Calculations on YCu4Si3 (space group P4/mmm) with r2SCAN meta-GGA yield a number of electrons in occupied 4d states per Y atom of 2.3, a normalized first moment of the occupied Y 4d projected density of states about EF of -2.87 eV, a number of electrons in occupied 3d states per Cu atom of 9.7, a normalized first moment of the occupied Cu 3d projected density of states about EF of -3.66 eV, a number of electrons in occupied 3p states per Si atom of 3.3 and a normalized first moment of the occupied Si 3p projected density of states about EF of -3.64 eV.